First-principles data

Compound & Case & Functional & Remark & Mean height above the valence-band top of the Sc d level resonant with the conduction band [eV] & E$_{bottom}$(Sc d level in CB) − E$_V$ [eV] & Energy above the valence band edge of the top of the Sc d level in the conduction band [eV] & Occupancy of the Sc d level in the conduction band [%] & Sc contribution to the Sc d-derived level in the conduction band [%] \\
\hline
GaN (space group P63mc) doped with 1.2×10²¹ cm⁻³ Sc (2.78% of the Ga sublattice) & periodic array of neutral dopants, at the undoped r2SCAN lattice, no spin-orbit coupling & LAK on r²SCAN geometries & not checked against measurements & 5.15 & 4.84 & 5.57 & 0.0 & 54 \\